Compound  Symmetry  Case  Method  Result
Tb2Fe3Al  P21  -  r2SCAN  heat of formation -0.11 eV per atom
AsBiCa<sub>2</sub>O<sub>6</sub>  Cmc2<sub>1</sub>  gap: own, wavelength: 589, thickness: 500  r²SCAN with independent particles and r²SCAN's gap, at 589 nm  refractive index n at 589 nm (below the direct band gap) 2.01; birefringence at 589 nm (if below the direct band gap) 0.104
Co<sub>4</sub>Ni<sub>3</sub>  P6<sub>3</sub>/m  -  r²SCAN+rVV10  heat of formation 0.01 eV per atom
CdCu<sub>2</sub>S<sub>2</sub>SiTe<sub>2</sub>  Fmm2  -  r²SCAN+rVV10  heat of formation -0.37 eV per atom
Rb2HfTe3O12  R-3m  -  r2SCAN  volumetric mass density 5.64 g/cm3; formation energy with respect to competing phases -96 meV per atom; E<sub>coh</sub> 4.49 eV per atom
Ir2Si3  P63/mmc  -  r2SCAN  magnetic moment per atom 0.00 μ_B/atom
Bi<sub>3</sub>CuTi<sub>5</sub>  P6<sub>3</sub>/mcm  -  revTPSS  heat of formation -0.26 eV per atom
SnTeZr  P4/nmm  -  r2SCAN  cell volume per atom 24.6 A^3/atom
Al<sub>4</sub>Mo<sub>2</sub>Y  I4/mmm  -  isotropic Eliashberg theory in r²SCAN  T<sub>c</sub> (isotropic Migdal–Eliashberg) 0.0 K
NbRhSb  Pnma  -  r2SCAN  cell volume per atom 17.8 A^3/atom
N<sub>8</sub>Sc<sub>5</sub>Ti<sub>3</sub>  R-3m  -  r²SCAN+DMFT at 600 K with no U on the anions  ratio of DMFT to DFT optical spectral weight up to 0.5 eV 99 %; T<sub>vis</sub> of a 10 nm film from DMFT 75.2 %; α<sub>sol</sub> (flat metal surface, DMFT) 50 %; α(633 nm) from DMFT 13.9 per μm; R(633 nm) from DMFT 10 %; energy gap of the paramagnetic phase in the DMFT optical-response calculation 0.0 eV
AgGaSe<sub>4</sub>Sn  I-4  -  HSE06 with spin-orbit coupling where it matters, at 300 K  conduction-band DOS effective mass from HSE06 0.18 m0
O<sub>5</sub>Sn<sub>2</sub>Sr  Pbam  -  DD-RSH-CAM with spin-orbit coupling  computed band gap 5.15 eV
NbO<sub>4</sub>Sc  Cmcm  -  r2SCAN  magnetic moment per atom 0.00 μ_B/atom
GaGeBr  Cmcm  -  r2SCAN  r2SCAN electron-phonon coupling constant λ at a doping of 0.1 holes per atom 0.62; r2SCAN ω<sub>ln</sub> for hole doping of 0.1 per atom 12.5 meV; anisotropic T<sub>c</sub> at a doping of 0.1 holes per atom (r2SCAN) 5.5 K; r2SCAN-calculated critical temperature for superconductivity at a hole doping level of 0.1 per atom 3.1 K
ScInSn  Cmcm  -  r²SCAN+rVV10  magnetic moment per atom 0.00 μ_B/atom